First-principles data

H-saturated 4H-SiC(000-1) (one H on each topmost C) after 4.1 HCl/nm² of adsorption, 0.98 nm^2 surface supercell; r2SCAN+rVV10 (remark: a rebuilt layer, which a real surface needn't reach; from a provisional projection; on the hexagonally stacked one of this polytype's two terraces); mean H-C ICOHP for added hydrogen bonded to 1 C -9.12 eV; ⟨ICOBI⟩(H–C), added H, CN_C = 1 0.90